{"compound": "bare m-ZrO2(-111) surface", "system": "surface Zr atom (bonded to 6 O, and to N of the adsorbate; 1.3 Å below the adsorbate-free surface's top heavy atom) beside intact adsorbed SiH2(NEt2)2, 0.75 nm⁻² coverage", "method": "r2SCAN ΔSCF on r2SCAN+rVV10 geometries", "remark": "its lab check passed, but had no case like this; less sure for a transition metal in a compound", "core-level Zr 3d5/2 binding-energy shift (relative to the substrate's own line) [eV]": 0.15, "initial-state part of the Zr 3d5/2 shift (relative to the substrate's own line) [eV]": 0.19, "final-state (screening) part of the Zr 3d5/2 shift (relative to the substrate's own line) [eV]": -0.04}